Cu1 Si1 Zr1 [I4/mmm, #139]
functional: r2SCAN
ΔEf: -0.70 eV per atom

LiNO2·H2O [P21/c, #14]
functional: r²SCAN+rVV10
bulk modulus B: 24 GPa

Ag1 Pd2 Tl1 [P4/mmm, #123]
functional: r2SCAN
CIE 1976 lightness: 83
CIELAB red-green coordinate a*: -2
CIE b*: 6
C*ab: 7

As2 Sb3 Sc6 Se1 [C2/m, #12]
functional: r2SCAN
real part of the dielectric function at 633 nm: 7.3
imaginary part of the dielectric function at 633 nm: 12

Ni2 P2 Zr1 [P-3m1, #164]
functional: r2SCAN
principal component of the electric field gradient at the zirconium site: -1.04 ×10²¹ V/m²
quadrupole asymmetry parameter for zirconium: 0.00
Zr quadrupolar coupling constant CQ (absolute value): 4.44 MHz
highest NQR transition frequency for Zr: 1.33 MHz
principal component of the electric field gradient at the nickel site: 3.28 ×10²¹ V/m²
quadrupole asymmetry parameter for nickel: 0.00

Ba1 Ca2 In4 Mg1 [R-3m, #166]
functional: r2SCAN
average atomic basin volume of barium from Bader analysis: 33.3 Å3
average atomic basin volume of calcium from Bader analysis: 15.8 Å3
average atomic basin volume of magnesium from Bader analysis: 10.1 Å3
average atomic basin volume of indium from Bader analysis: 44.1 Å3

C14H32I4P2Se2 [P-1, #2]
functional: r²SCAN+rVV10 shifted to the HSE06 gap
index of refraction at 589 nm for light polarized almost perpendicular to the ac-plane: 1.75
n (λ = 589 nm, E at 33° to a): 1.81
principal index of refraction at λ = 589 nm with vibration direction 43° from c: 2.71

Cu1 Ni1 Pt1 Sn1 [Pmmm, #47]
functional: r2SCAN
R(450 nm): 53 %
R(550 nm): 56 %
R(633 nm): 59 %
R(650 nm): 58 %

Rb3U2NpO9 [P-3m1]
functional: HSE06
calculated energy gap: 3.12 eV

Ba1 Ir1 [P63/mmc, #194]
functional: r²SCAN+rVV10
calculated energy gap: 0.00 eV

1T-Li2NiO2
functional: r²SCAN+U
Ni quadrupolar coupling constant CQ (absolute value): 1.03 MHz
highest NQR transition frequency for Ni: 0.517 MHz
principal component of the electric field gradient at the oxygen site: -0.27 ×10²¹ V/m²
quadrupole asymmetry parameter for oxygen: 0.00
O quadrupolar coupling constant CQ (absolute value): 0.167 MHz
highest NQR transition frequency for O: 0.050 MHz

In4 S1 Se3 [P63mc, #186]
functional: r²SCAN+rVV10
first-order pressure coefficient of the electronic gap: -25.2 meV/GPa
calculated ∂Eg/∂(ln V): 0.66 eV
calculated slope of the minimum direct gap vs. ln(V/V0): 0.66 eV
bulk modulus under hydrostatic loading: 26.3 GPa